First-principles data

Task: estimate the r²SCAN result for a nitrogen–yttrium defect pair ($\mathrm{N_{O}}$–$\mathrm{Y_{Hf}}$) in polar orthorhombic HfO$_{2}$ (No. 29) (charge-state-specific ground-state geometry) (remark: not checked against measurements).
Answer: relaxation volume (charge +1, Fermi level at the valence band top) 11.8 Å³ and relaxation volume (charge +1, Fermi level at the conduction band bottom) 13.6 Å³

Q: What does r²SCAN give for Sn diffusion along the fcc Rh Σ3[1$\bar{1}$0](112) STGB (remark: this method missed its lab check)?
A: The energy of the substitutional Sn above the most stable state of Sn there is 0.00 eV, the energy of the pair of substitutional Sn and a vacancy on Rh sites above the most stable state of Sn there is 1.05 eV and the energy of the Sn interstitial or interstitialcy above the most stable state of Sn there is 2.60 eV.

Task: estimate the RPBE//r2SCAN+rVV10 result for the reaction Ga(C2H5)3(g) + H* → Ga(C2H5)2* + C2H6(g) (exchange with a surface group; the molecule's C atom bonds to the surface group's H atom, and the rest of the molecule stays on the surface) at a surface P atom on H-covered GaP(001), 2×2 reconstructed (every dimer bearing a single H, lateral cell area of 1.18 nm²) (remark: not checked against measurements; includes a rearrangement after desorption).
Answer: desorption energy of the gaseous product -0.68 eV

Q: What does RPBE give for ZnTe (F-43m) (in tension along [111], other stresses relaxed) (remark: not checked against measurements)?
A: The engineering tensile strain at the peak stress is 11.2 %.

Task: estimate the HSE06 (relaxed in HSE06) result for a single F-for-O substitution in an amorphous oxide with cation composition In:Ga:Zn = 4:2:3 (O site, original bond lengths Ga–O 1.88 Å, Zn–O 2.05 and 2.06 Å, In–O 2.41 Å) (remark: a learned potential made the glass; not checked against measurements; one site in one model).
Answer: Fermi level, counted upwards from the conduction band minimum, at which the ion takes two electrons and parts into a neutral O vacancy and a distant ion (charge +1) 0.58 eV

Q: What does ωB97M-V/C-PCM//B3LYP-D4 give for the aqueous cleavage of the Si-Si bond of SiH2-Si on an edge of a ten-atom cage cut from silicon and capped with H, as on a (100) face (a cluster model of silicon) by HF2⁻ with NH4⁺ (3 further explicit waters, etchant at 1 mol/L, its parts already together, associative path) (remark: this method missed its lab check; the change with temperature is unreliable; rough, as its top isn't a saddle; B3LYP-D4 and ωB97M-V disagree, so the saddle may be misplaced)?
A: The log10 of the Eyring rate per bond in s⁻¹ (80 °C, 1 mol/L of preassociated etchant) is -4.2.

Q: What does HSE06 give for interstitial H near the amorphous SiO$_{2}$/β-Ga$_{2}$O$_{3}$($\bar{2}$01) interface (5.2 Å into the β-Ga2O3 from interface 1, bonded to 1 O at charge +1, bonded to 1 Ga at charge -1) (remark: one site in one model; a metastable level; the H stays a proton, with its electrons on the stack's own atoms; this method missed its lab check; includes rebonding)?
A: The vertical level above valence band of β-Ga2O3 (charge -1 to 0) is 0.92 eV, the relaxation energy after the vertical transition (charge -1 to 0) is 2.21 eV and the mass-weighted displacement ΔQ between the charge states (0/-1) is 3.7 amu^½ Å.

Q: What does rev-vdW-DF2 give for the band of the in-plane vibration of H bonded to three Ir (the higher in wavenumber of 2 such; one mode per cell) at the reacting site before the step F* + H* → HF (earlier: HF dissociates at a bond to H) on bare Ir(111) (1.0 nm² cell) (remark: not checked against measurements)?
A: The infrared intensity (per cell, field normal to the surface) is 0.1 km/mol.

Q: What does r2SCAN with semicore states give for a Ga atom (bonded to 4 O at 1.78 to 1.86 Å) in a-InGaZnO (In:Ga:Zn = 1:4:1) (quenched structure 7, no defects) (remark: such values missed their lab check; a learned potential made the glass)?
A: The quadrupole coupling C_Q of ⁷¹Ga is 21.8 MHz.

Q: What does DD-r2SCAN give for nickel substituting for titanium ($\mathrm{Ni_{Ti}}$) in rutile TiO$_{2}$ (No. 136) (spin magnetic moments of 1 and 0 μB in charge states +1 and 0, respectively) (remark: one charge is never the lowest (negative U); the spin is unsure; the same atoms are lower as another defect; depends on the cell's size; from an extrapolated curve; such barriers missed their lab check, and real ones can be far lower)?
A: The Marcus capture barrier (electron capture at charge +1) is 0.88 eV.

Q: What does B2GP-PLYP-D3(BJ)//ωB97X-D3(BJ) give for gaseous NbCl5(NHMe2) (name: pentachloro(dimethylamine)niobium) (remark: not checked against measurements)?
A: The vertical ionization energy is 10.42 eV, the adiabatic ionization energy (the cation is in loosely held pieces) is 8.88 eV, the vertical electron affinity is 2.38 eV, the adiabatic electron affinity is 2.75 eV and the anion vertical detachment energy is 2.94 eV.

Q: What does optB88-vdW//rev-vdW-DF2 give for cyclo[CH(SiI)CHCHCHCH]_ads → cyclo[CH(Si)CHCHCHCH]_ads + I_ads at the Co/Si-terminated CoSi$_{2}$(110) surface (remark: not checked against measurements)?
A: The reaction energy (each species adsorbed separately) is -0.18 eV.

Task: estimate the HISS + one-dimensional multiphonon theory with HSE06 coupling result for a zinc–hydrogen defect pair ($\mathrm{Zn_{Al}}$–$\mathrm{H_{i}}$) in α-Al$_{2}$O$_{3}$ (net magnetization 0 μB (q = 0), 1 μB (q = -1), metastable geometry for q = -1) (remark: one charge is never the lowest (negative U); one vibration describes it poorly; from an extrapolated curve; such values missed their lab check badly, and real capture can be far faster).
Answer: direct multiphonon capture cross-section at 300 K (electron capture at charge 0) 1.7e-22 cm²

Task: estimate the HSE06 result for a regular Ge-Ge bond with added F near the interface of GeO$_{2}$ on Ge(001) (depth in Ge = 1.1 Å, relative to interface 1) (remark: one site in one model; not checked against measurements).
Answer: binding energy (positive if bound) relative to a free F atom (charge 0 before and after) 2.86 eV, binding energy (positive if bound) relative to a free F atom (Fermi level at the VBM of Ge) 3.38 eV, binding energy (positive if bound) relative to a free F atom (Fermi level at mid-gap of Ge) 3.11 eV and binding energy (positive if bound) relative to a free F atom (Fermi level at the CBM of Ge) 3.45 eV

Q: What does rev-vdW-DF2//r2SCAN+rVV10 give for the ligand transfer F* + TiBr4 → Br* + TiFBr3, which hands Br to a top Zr atom (originally bonded to 6 F) on β-ZrF4(100) (1.54 nm² cell) (remark: not checked against measurements)?
A: The adsorption energy before reaction (negative if bound) is -0.47 eV, the reaction energy (from the separated reactants to the separated products) is 0.10 eV, the reaction energy (from the separated reactants to the adsorbed products, before desorption) is -0.38 eV and the desorption energy of the gaseous product is 0.48 eV.

Task: estimate the rev-vdW-DF2 result for the formation of Al(CH$_{3}$)$_{2}$* and H* from AlH(CH$_{3}$)$_{2}$* on the Al/Ni-terminated NiAl(110) slab with Cl preadsorbed at an areal density of 7.5 nm⁻² (surface cell area 0.94 nm²) (remark: the saddle has no imaginary mode on a rigid slab; the saddle is mainly another motion than the bond's breaking).
Answer: Al-H distance in the transition state (breaking bond) 1.97 Å, net Bader charge on the adsorbate in the transition state 0.36 e and zero-point correction to the forward barrier -0.02 eV